First-principles data

- Mo-Mo contact between bcc (110) faces with interfacial B at 12.5 at/nm², listed in order from bottom to top, close-packed rows aligned in plane: r²SCAN + Landauer transport (remark: this method missed its lab check on sharp joins of pure metals; an idealized interface) resistance-area product 1.81 fΩ m², average electron reflection coefficient 67.6 %, Landauer–Büttiker conductance per unit area 0.3745 ×10¹⁵ S/m²
- non-crystalline InGaZnO4, O atom (neighbours Ga at 1.85 Å (which has 4 O), Ga at 1.89 Å (4 O), Zn at 1.93 Å (4 O); 3.27 Å from the defect) at an O vacancy (charge +2; the missing O was bonded to 2 In and 1 Zn; nearest metals In at 2.2 Å, Ga at 2.4 Å, Zn at 2.7 Å, Ga at 3.0 Å and In at 3.0 Å): r²SCAN with half a core hole (remark: such values missed their lab check; a learned potential made the glass) O K-edge XAS onset shift vs. the same atom in the defect-free structure 0.04 eV, defect-induced shift of the same atom's O K-edge absorption centroid 0.16 eV
- bare α-Al2O3(0001), surface O atom (bonded to 2 Al, and to C of the adsorbate; 0.2 Å above the adsorbate-free surface's top heavy atom) beside intact adsorbed CF3COOH, coverage 0.73 per nm²: r²SCAN on r²SCAN+rVV10 geometries (remark: at best metastable, as a reacted form is lower; a bond of the surface opens) ground-state partial charge on O from Bader analysis -1.36 e, net Bader charge of the core-ionized oxygen atom, core-hole charge included -0.81 e
- Pca2_1 ZrO2 (001) slab in vacuum (12 cation layers), 2 adsorbed H2O per face in a 27 Å² cell, negative face given 1 H⁺ taken from the positive face, polar direction c: r²SCAN+rVV10 (remark: not checked against measurements) effective coordination number CN_eff for cation plane 7, starting from the surface with positive polarization charge 6.8, effective coordination number CN_eff for cation plane 8, starting from the surface with positive polarization charge 6.8, effective coordination number CN_eff for cation plane 9, starting from the surface with positive polarization charge 6.8, effective coordination number CN_eff for cation plane 10, starting from the surface with positive polarization charge 6.8, effective coordination number CN_eff for cation plane 11, starting from the surface with positive polarization charge 6.7, effective coordination number CN_eff for cation plane 12, starting from the surface with positive polarization charge 6.7